crystal	space group	case	theory	remark	result
amorphous SiO₂ with an orthorhombic Hf₀.₅Zr₀.₅O₂(100) overlayer	-	O atom (bonded to 2 Si at 1.56 to 1.71 Å with an angle of 134°; 1.8 Å from the defect's centre; 5.9 Å into the amorphous SiO2 from the other interface) at an O vacancy (charge +2; 5.8 Å into the amorphous SiO2 from the interface) in a stack	r2SCAN ΔSCF on HSE06 geometries	atoms' shifts narrowly missed their lab check; one small model of the interface; the alloy is an ordered stand-in; includes this model's interface dipole	O 1s CLS referenced to the mean line inside the orthorhombic Hf₀.₅Zr₀.₅O₂ without the defect 4.61 eV
alpha-Al₂O₃	-	Re_Al center, charge +4, atom: O with 1 Re at 1.82 Å and 3 Al at 1.96 to 2.21 Å, 1.8 Å from the defect	HSE06 ΔSCF on r2SCAN geometries	such values missed their lab check; less sure, as charge may have moved towards the hole	O 1s core-level shift relative to the perfect crystal 3.01 eV
amorphous ZrO2 on amorphous Al2O3	-	O atom (bonded to 3 Al at 1.76 to 1.90 Å; 2.6 Å from the defect's centre; 3.0 Å into the amorphous Al2O3 from the interface) at interstitial H (charge -1; 3.1 Å into the amorphous Al2O3 from the interface) in a stack	HSE06 ΔSCF	atoms' shifts narrowly missed their lab check; one small model of the interface; includes a wider rearrangement of the stack	O 1s CLS vs. the same atom with the defect absent -0.67 eV
a-Al₂O₃/a-InGa₃Zn₂O₈ stack	-	O atom (bonded to 1 H at 0.97 Å, 1 Zn at 2.01 Å and 1 Sn at 2.02 Å; bonded to the added H and Sn; 1.5 Å into the amorphous InGa3Zn2O8 from the interface) at Sn on Ga's site with added H (charge +2; 0.6 Å into the amorphous InGa3Zn2O8 from the interface) in a stack	PBEsol ΔSCF on HSE06 geometries	atoms' shifts narrowly missed their lab check; one small model of the interface; includes a wider rearrangement of the stack; an unsure alignment	O 1s CLS vs. the same atom with the defect absent 1.27 eV; O 1s chemical shift due to initial-state effects, relative to the same atom in the defect-free system 0.81 eV; screening part of the defect-induced O 1s core-level shift (same atom, with vs. without the defect) 0.46 eV
pristine β-Si₃N₄(10-10)	-	O atom (bonded to C) of intact adsorbed CO, coverage 0.76 × 10¹⁴ cm⁻²	r2SCAN ΔSCF on r2SCAN+rVV10 geometries	not checked against measurements; a bond of the surface opens; less sure, as electrons probably drifted into a level that the hole pulls down	O 1s XPS chemical shift referenced to the O atom bonded to C in the free CO molecule -5.53 eV; O 1s BE shift due to final-state effects, referenced to O bound to C in CO vapor -3.47 eV
clean Ni(111)	-	O atom (in C6H5CoO; bonded to C, and to Ni of the surface) of the adsorbed product of the step CoCp(CO)2 → Co(C5H5)(CO)* + CO*, coverage 1.20 × 10¹⁴ cm⁻²	PBEsol ΔSCF on r2SCAN+rVV10 geometries	not checked against measurements; the product may have lower forms	E_B(O 1s) plus adsorbate-free surface work function, minus E_B of O bonded to C in gaseous CoCp(CO)2 -2.80 eV
HfO2/SiO2 on Si0.5Ge0.5(001) strained to Si	-	O atom (bonded to 4 Hf at 2.11 to 2.33 Å; 1.9 Å into the amorphous HfO2 from the SiO2/HfO2 interface nearest the channel's upper face) in a stack	r2SCAN ΔSCF on HSE06 geometries	atoms' shifts narrowly missed their lab check; one small model of the interface; the alloy is an ordered stand-in; a final state kept from drawing electrons into an empty level; includes this model's interface dipole	O 1s core-electron binding-energy shift ΔE_b against the interior average of the amorphous SiO₂ on the top face of the channel -1.27 eV
nitrided SiO2 on the polar faces of 4H-SiC	-	O atom (bonded to 3 Si at 1.75 to 1.76 Å; 4.2 Å from the defect's centre; 3.1 Å into the amorphous SiO2 from the interface at the Si face (0001) of 4H-SiC) at an O vacancy (charge +1; spin moment 1 μB; 5.4 Å into the amorphous SiO2 from the interface at the C face (000-1) of 4H-SiC) in a stack	HSE06 ΔSCF	atoms' shifts narrowly missed their lab check; one small model of the interface; the mean of any spin-split line; the carrier is trapped on other atoms nearby; not converged with the cell's size	ΔBE(O 1s) vs. the interior mean of defect-free amorphous SiO₂ 1.90 eV
a-HfO₂/a-SiO₂ stack	-	O atom (bonded to 3 Hf at 2.06 to 2.11 Å; 3.9 Å from the defect's centre; 2.1 Å into the amorphous HfO2 from the interface) at interstitial H (charge +1; 5.8 Å into the amorphous HfO2 from the interface) in a stack	HSE06 ΔSCF	atoms' shifts narrowly missed their lab check; one small model of the interface	O 1s CLS vs. the same atom with the defect absent 0.00 eV
NH/TiN(111) (1 ML, bulk-continuation N sites)	-	O atom (bonded to C, and to Ti of the surface; accepting an H bond from O) of intact adsorbed hexafluoroacetylacetone (enol), coverage 1.08 × 10¹⁴ cm⁻²	r2SCAN ΔSCF on r2SCAN+rVV10 geometries	not checked against measurements; an idealized termination; a bond of the surface opens	core-level O 1s binding-energy shift (relative to O bonded to C in gaseous Hhfac, after adding the adsorbate-free surface's work function) -4.86 eV; initial-state part of the O 1s shift (relative to O bonded to C in gaseous Hhfac, after adding the adsorbate-free surface's work function) -2.76 eV; final-state (screening) part of the O 1s shift (relative to O bonded to C in gaseous Hhfac, after adding the adsorbate-free surface's work function) -2.10 eV
cubic Y2O3	Ia-3	Si on Y's site next to a vacancy of O, charge -1, on the Y site with 6 O at 2.25 to 2.33 Å, atom: O with 1 Si at 1.73 Å and 3 Y at 2.38 to 2.42 Å, 1.7 Å from the defect	PBEsol ΔSCF on r2SCAN geometries	such values missed their lab check	O 1s core-level shift relative to the perfect crystal 0.56 eV
hydroxylated m-HfO₂(-111) with terminal and bridging OH coverages of 2.3 and 2.3 nm⁻²	-	O atom (bonded to S, and to Hf of the surface; one of 2 alike) of intact adsorbed SO2, coverage 0.76 × 10¹⁴ cm⁻²	HSE06 ΔSCF on r2SCAN+rVV10 geometries	not checked against measurements	O 1s XPS chemical shift referenced to the O atom bonded to S in the free SO₂ molecule -3.06 eV
hydroxylated anatase TiO₂(001) surface (4.7 terminal OH/nm²)	-	O atom (in C2H4O; bonded to C, and to Ti of the surface) of reacted MeCHO (turned into C2H5O2 (with OH from the slab, on Ti)), coverage 0.78 × 10¹⁴ cm⁻²	HSE06 ΔSCF on r2SCAN+rVV10 geometries	not checked against measurements; the real surface's full reconstruction is left out; other products may be lower	core-level O 1s binding-energy shift (relative to O bonded to C in gaseous MeCHO) -1.93 eV
amorphous ternary oxide containing gallium and zinc in a mole ratio of 2 to 1	-	O atom (neighbours Ga at 1.86 Å (which has 4 O), Ga at 1.92 Å (5 O), Zn at 1.97 Å (5 O), Zn at 2.16 Å (3 O); 3.04 Å from the defect) at an O vacancy with one H 2.0 Å away (charge -1; as H on metal; the missing O was bonded to 2 Ga and 2 Zn; the metals nearest to the vacant site are Ga at 1.5 Å, Zn at 1.6 Å, Ga at 2.0 Å, Zn at 2.7 Å and Zn at 2.8 Å)	LAK ΔSCF on r2SCAN geometries	not checked against measurements; a learned potential made the glass; metals trap two of the electrons; without the cell's charged background, about 0.2 eV higher per unit of positive charge	O 1s XPS binding energy shift vs. the mean over O atoms in the defect-free film -0.22 eV
(111)-oriented bixbyite In₂O₃ with a bare surface	-	O atom (bonded to H and C; donating an H bond to O) of intact adsorbed acetic acid, coverage 0.56 × 10¹⁴ cm⁻²	HSE06 ΔSCF on r2SCAN+rVV10 geometries	not checked against measurements; at best metastable, as a reacted form is lower	XPS chemical shift of O 1s vs. O bonded to H and C in the free AcOH molecule -3.17 eV
non-crystalline Ga₂O₃	-	O atom (neighbours Ga at 1.85 Å (which has 5 O), Ga at 1.92 Å (4 O), Ga at 1.96 Å (4 O); 2.35 Å from the defect) at an O vacancy holding one H (charge -1; as H on metal; the missing O was bonded to 3 Ga; nearest metals Ga at 1.5 Å, Ga at 1.7 Å, Ga at 2.0 Å, Ga at 3.1 Å and Ga at 3.3 Å)	LAK ΔSCF on r2SCAN geometries	not checked against measurements; a learned potential made the glass; metals trap two of the electrons; without the cell's charged background, about 0.2 eV higher per unit of positive charge	O 1s XPS binding energy shift vs. the mean over O atoms in the defect-free film -0.50 eV